DFT results

1. cluster of 4 copper atoms on the (0001) face of α-Al2O3 fluorinated with 15.3 bridging fluorine atoms per square nanometer, lowest-lying isomer found, unreacted with the support: rev-vdW-DF2 (remark: the same calculation in r2SCAN+rVV10 missed its lab check) E_b/n relative to isolated adatoms (positive = attractive) 1.54 eV, E_detach (one atom to an isolated adatom) 2.54 eV, energy per atom relative to the bulk metal 1.96 eV, E_b/n relative to isolated gas-phase atoms (positive = bound) 1.64 eV, fragmentation energy, N → 2 + 2 atoms, both fragments adsorbed 1.68 eV